We ran r2SCAN+rVV10 on zb-ZnO:Si with Si on 4.17% of cation sites and compensating cation vacancies on 4.17% (fully relaxed, single Zn44Si2O48 SQS) and found that its Si effective coordination number is 3.9, its average length of bonds to Si is 1.646 Å, its Zn effective coordination number is 3.9, its average length of bonds to Zn is 1.961 Å, its O effective coordination number is 3.6 and its average length of bonds to O is 1.925 Å.